DFT results

Calculations on Ir(CH2CHCHCH2)Cp adsorbed on Ir(211) with r2SCAN+rVV10//rev-vdW-DF2 (remark: the same calculation in rev-vdW-DF2 missed its lab check) yield a formation energy (against Ir(CH2CHCHCH2)Cp(g)) of -5.11 eV and a formation energy (against Ir(s), CH4(g) and H2(g)) of 7.54 eV.

Calculations on H₂ adsorbed on the N-precovered (13.8 nm⁻²), Al/Sc-terminated Al₃Sc(111) surface (A = 1.16 nm²) with r2SCAN+rVV10//rev-vdW-DF2 (remark: the same calculation in rev-vdW-DF2 missed its lab check on clean surfaces; the surface itself rearranges; the layer rearranges into a lower form than its reference; the layer is metastable; it binds differently on the clean surface) yield a change in adsorption energy from the clean surface (positive if weaker) of 0.22 eV.